According to LDA, α-PbO2-type TiO2 with 1 Ga for Ti and 1 P for Ti in 16 formula units (lowest arrangement found, stress-free) (remark: the same calculation in r2SCAN+rVV10 missed its lab check; the rutile cell can't hold a distortion that may lower it; these methods wrongly put other TiO2 phases below rutile; the α-PbO2-type cell's phonons weren't tested) has an energy relative to the rutile phase of -43.6 meV per formula unit.
At the HSE06 on r²SCAN+rVV10 geometries level, α-PbO2-type TiO2 with 1 Ga for Ti and 1 P for Ti in 8 formula units (lowest arrangement found, stress-free) (remark: the same calculation in r2SCAN+rVV10 missed its lab check; these methods wrongly put other TiO2 phases below rutile; the α-PbO2-type cell's phonons weren't tested) shows an energy relative to the rutile phase of 20.9 meV per formula unit.
At the r²SCAN+rVV10 level, anatase TiO2 with 1 In for Ti and 1 Sb for Ti in 16 formula units (lowest arrangement found, stress-free) (remark: this method missed its lab check; the rutile cell can't hold a distortion that may lower it; these methods wrongly put other TiO2 phases below rutile) shows an energy relative to the rutile phase of 36.2 meV per formula unit.
At the PBEsol level, anatase TiO2 co-doped with 2 In and 1 Mo on Ti sites per 16 formula units (stress-free, lowest-energy arrangement identified) (remark: the same calculation in r2SCAN+rVV10 missed its lab check; the rutile cell can't hold a distortion that may lower it; these methods wrongly put other TiO2 phases below rutile) shows an energy relative to the rutile phase of -30.2 meV per formula unit.
At the HSE06 on r²SCAN+rVV10 geometries level, the α-PbO2 form of TiO2 co-doped on the Ti sublattice with 2 Al and 1 Mo per 8 formula units (stress-free, lowest-energy arrangement identified) (remark: the same calculation in r2SCAN+rVV10 missed its lab check; these methods wrongly put other TiO2 phases below rutile; the α-PbO2-type cell's phonons weren't tested) shows an energy relative to the rutile phase of -38.5 meV per formula unit.